Simulation summary

[rev-vdW-DF2] PO* → O* + P* on Ni-terminated δ-Ni2Si(100) (b < a < c setting) (remark: not checked against measurements; the surface itself rearranges): reaction energy relative to isolated adsorbed species, without coadsorbate interactions = -0.59 eV